Calculated properties

YPd4Ge (Pmma, No. 51) | DFT-r2SCAN | Pd–Ge nearest-neighbor distance: 2.43 angstrom | Y–Pd nearest-neighbor distance: 2.88 angstrom
half-Heusler UPtSn | DFT-r2SCAN | Pt–Sn nearest-neighbor distance: 2.89 angstrom | U–Pt nearest-neighbor distance: 2.89 angstrom
NdDyH2I4 (P-6m2, No. 187) | r2SCAN+rVV10 | Dy–H nearest-neighbor distance: 2.33 angstrom | Nd–H nearest-neighbor distance: 2.33 angstrom | Dy–I nearest-neighbor distance: 3.13 angstrom | Nd–I nearest-neighbor distance: 3.20 angstrom
LiGdS2 (I41/amd, No. 141) | DFT-r2SCAN | Gd–S nearest-neighbor distance: 2.74 angstrom | Li–S nearest-neighbor distance: 2.74 angstrom
Sc3CoZn (Fmmm, No. 69) | DFT-r2SCAN | nearest-neighbour Zn–Zn distance: 2.34 angstrom | Sc–Co nearest-neighbor distance: 2.64 angstrom
GaGeV8S16 (P-4m2, No. 115) | DFT-r2SCAN | Ge–S nearest-neighbor distance: 2.26 angstrom | V–S nearest-neighbor distance: 2.29 angstrom | Ga–S nearest-neighbor distance: 2.30 angstrom
Ni2TeSe (R3m, No. 160) | DFT-r2SCAN | Ni–Se nearest-neighbor distance: 2.26 angstrom | Ni–Te nearest-neighbor distance: 2.46 angstrom
GeAs3 (R-3m) | r2SCAN+rVV10 | nearest-neighbour As–As distance: 2.45 angstrom | Ge–As nearest-neighbor distance: 2.55 angstrom
NbO2F (Amm2) | DFT-r2SCAN | Nb–O nearest-neighbor distance: 1.80 angstrom | Nb–F nearest-neighbor distance: 1.99 angstrom
CoNi6Pd (P4/mmm, No. 123) | DFT-r2SCAN | Co–Ni nearest-neighbor distance: 2.44 angstrom | nearest-neighbour Ni–Ni distance: 2.44 angstrom | Ni–Pd nearest-neighbor distance: 2.53 angstrom
Ca3CdSe4 (P4/mmm, No. 123) | r2SCAN+rVV10 | Cd–Se nearest-neighbor distance: 2.86 angstrom | Ca–Se nearest-neighbor distance: 2.88 angstrom
NaCaTaS4 (P21/m, No. 11) | r2SCAN+rVV10 | Ta–S nearest-neighbor distance: 2.25 angstrom | Na–S nearest-neighbor distance: 2.83 angstrom | Ca–S nearest-neighbor distance: 2.85 angstrom
Pd8In2P (Immm, No. 71) | DFT-r2SCAN | Pd–P nearest-neighbor distance: 2.28 angstrom | Pd–In nearest-neighbor distance: 2.76 angstrom | nearest-neighbour Pd–Pd distance: 2.77 angstrom
K2CaNpF8 (I-4m2, No. 119) | r2SCAN+U | Np–F nearest-neighbor distance: 2.29 angstrom | Ca–F nearest-neighbor distance: 2.42 angstrom | K–F nearest-neighbor distance: 2.60 angstrom
Co2PaO6 (P-31m, No. 162) | r2SCAN+U | Co–O nearest-neighbor distance: 1.87 angstrom | Pa–O nearest-neighbor distance: 2.19 angstrom
Ce3AmO8 (R-3m, No. 166) | DFT-r2SCAN | Am–O nearest-neighbor distance: 2.33 angstrom | Ce–O nearest-neighbor distance: 2.34 angstrom
BaFeF4 (Cmc21, No. 36) | r2SCAN+U | Fe–F nearest-neighbor distance: 1.98 angstrom | Ba–F nearest-neighbor distance: 2.63 angstrom
WFe3Pd12 (P4/mmm, No. 123) | DFT-r2SCAN | Fe–Pd nearest-neighbor distance: 2.65 angstrom | nearest-neighbour Pd–Pd distance: 2.72 angstrom | W–Pd nearest-neighbor distance: 2.72 angstrom
MoCrP (Pnma) | DFT-r2SCAN | Cr–P nearest-neighbor distance: 2.31 angstrom | Mo–P nearest-neighbor distance: 2.51 angstrom
FeRh4IrPt2 (P2/m, No. 10) | DFT-r2SCAN | Fe–Rh nearest-neighbor distance: 2.62 angstrom | Rh–Ir nearest-neighbor distance: 2.64 angstrom | nearest-neighbour Pt–Pt distance: 2.70 angstrom
Na3TeO3F3 (R3) | DFT-r2SCAN | Te–O nearest-neighbor distance: 1.83 angstrom | Te–F nearest-neighbor distance: 2.03 angstrom | Na–O nearest-neighbor distance: 2.30 angstrom | Na–F nearest-neighbor distance: 2.34 angstrom
Y6Ru5Zn (Immm) | DFT-r2SCAN | Y–Ru nearest-neighbor distance: 2.91 angstrom | Y–Zn nearest-neighbor distance: 3.00 angstrom
BaAgTeBr (P4/nmm, No. 129) | r2SCAN+rVV10 | Ag–Te nearest-neighbor distance: 2.92 angstrom | Ba–Br nearest-neighbor distance: 3.21 angstrom
YAg6O8Cl (Fm-3m) | DFT-r2SCAN | Ag–O nearest-neighbor distance: 2.08 angstrom | Y–O nearest-neighbor distance: 2.38 angstrom | Ag–Cl nearest-neighbor distance: 3.50 angstrom
Th2MgRuTl (P21/m, No. 11) | DFT-r2SCAN | Mg–Ru nearest-neighbor distance: 2.74 angstrom | Th–Ru nearest-neighbor distance: 2.77 angstrom | Mg–Tl nearest-neighbor distance: 2.95 angstrom
CsGdTe2 (R-3m) | r2SCAN+rVV10 | Gd–Te nearest-neighbor distance: 3.13 angstrom | Cs–Te nearest-neighbor distance: 3.78 angstrom
PtZnGa2 (Cmcm, No. 63) | DFT-r2SCAN | Pt–Zn nearest-neighbor distance: 2.56 angstrom | nearest-neighbour Ga–Ga distance: 2.57 angstrom
Ta5Ru6Al (Immm, No. 71) | DFT-r2SCAN | Ru–Al nearest-neighbor distance: 2.63 angstrom | Ta–Ru nearest-neighbor distance: 2.65 angstrom
Sc4Co5Al (P4/mmm, No. 123) | DFT-r2SCAN | Co–Al nearest-neighbor distance: 2.56 angstrom | Sc–Co nearest-neighbor distance: 2.69 angstrom
Ba2Ag3InBi4 (P-4m2) | r2SCAN+rVV10 | Ag–Bi nearest-neighbor distance: 2.80 angstrom | In–Bi nearest-neighbor distance: 3.00 angstrom | Ba–Bi nearest-neighbor distance: 3.82 angstrom
La2Ag4In5 (Immm, No. 71) | DFT-r2SCAN | Ag–In nearest-neighbor distance: 2.79 angstrom | La–Ag nearest-neighbor distance: 3.20 angstrom
La3Al4 (Immm) | DFT-r2SCAN | nearest-neighbour Al–Al distance: 2.57 angstrom | La–Al nearest-neighbor distance: 3.28 angstrom